Compound & Space group & Functional & Remark & E_form [eV per atom] & experimental value \\
\hline
barium zinc oxide (BaZnO2) & P3_121 & BEEF-vdW & - & -2.13 & - \\
SrCa2Zn2Ga2 & R-3m & DFT-PBEsol & - & -0.36 & - \\
ZrHfN2 & Pmmn & DFT-HSE06 & doubtful: it includes the strain energy of another functional's geometry & -1.81 & - \\
CuAl4Si & R-3m & DFT-HSE06 & doubtful: it includes the strain energy of another functional's geometry & -0.02 & - \\
CaLiZrIn & F-43m & optB88-vdW & - & -0.04 & - \\
BeZn4Se3Te2 & Imm2 & MACE-MPA-0 (machine-learned potential) & - & -0.59 & - \\
In3Al2P4Sb & R3m & DFT-HSE06 & - & -0.37 & - \\
HfCdGa2 & P4/mmm & DFT-HSE06 & - & -0.29 & - \\
AuIn5 & P4/mmm & MS-B86bl & - & -0.05 & - \\
Ba4Hg2BiAsSb2 & Pm & DFT-HSE06 & - & -0.92 & - \\
Au3Zn & Pm-3m & SCAN & - & -0.15 & - \\
MoNiRu & P-6m2 & DFT-r2SCAN & - & 0.19 & - \\
FeGaSn & F-43m & PET-OMat-S (machine-learned potential) & not the ground state & 0.11 & - \\
InGaSc2N4 & R3m & r2SCAN+rVV10+SOC & - & -1.11 & - \\
half-Heusler AuCaBi & - & PBEsol+SOC & - & -0.73 & - \\
Sc2S3 & R-3c & DFT (LDA) & - & -2.06 & Sc2S3 (Fddd): formation enthalpy -1171.5 kJ/mol (298 K) \\
TiRhIrIn & F-43m & DFT-r2SCAN & - & -0.68 & - \\
GdTaO4 & P2/c & DFT-r2SCAN & - & -3.51 & - \\
ZnHfN2 & I4_1/amd & PET-OMAD-S (machine-learned potential) & - & -1.06 & - \\
ScRhCu4 & F-43m & DFT-HSE06 & - & -0.29 & - \\
Ni3Sn & I4/mmm & DFT (LDA) & - & -0.12 & Ni3Sn (LT, P63/mmc): formation enthalpy -99.6 kJ/mol (298 K, nominal composition Ni0.74Sn0.26, tin solution calorimetry) \\
WZr3Si3Ge & Pm & DFT-HSE06 & doubtful: it includes the strain energy of another functional's geometry & -0.64 & - \\
Sc2SSe2 & R-3m & r2SCAN+D3(BJ) & - & -2.03 & - \\
In2PbBi2 & C2/m & mBEEF & doubtful: it includes the strain energy of another functional's geometry & 0.05 & - \\
ZrSiC2 & R3m & DFT-HSE06 & doubtful: it includes the strain energy of another functional's geometry & -0.01 & - \\
MnFeTe2 & P-4m2 & DFT-HSE06 & doubtful: it includes the strain energy of another functional's geometry & -0.09 & - \\
Ti6Ni4InGa & I4/mmm & DFT (LDA) & doubtful: it includes the strain energy of another functional's geometry & -0.36 & - \\
MgZrIrCo & F-43m & MACE-MPA-0 (machine-learned potential) & - & -0.47 & - \\
Ba2SrIn3Sn3H3 & R3 & mBEEF & - & -0.51 & - \\
Ba2HgO2Cl2 & C2/m & SevenNet-l3i5 (machine-learned potential) & - & -2.08 & - \\
La5Nb2O12 & C2/m & r2SCAN+D3(BJ) & - & -3.54 & - \\
HfTiNbAu & P4mm & DFT-PBEsol & - & -0.29 & - \\